Calculated properties

[r²SCAN+rVV10] (Ca, Hf) co-substituted perovskite SrTiO₃ (4 Ca on Sr sites and 4 Hf on Ti sites per 8 formula units), one SQS supercell, lattice and ions fully relaxed (remark: not checked against measurements; the perovskite cell's tilts and polarity may come from its cation order): energy with respect to 0.5 SrTiO₃ + 0.5 CaHfO₃ in their perovskite phases = 145.0 meV per formula unit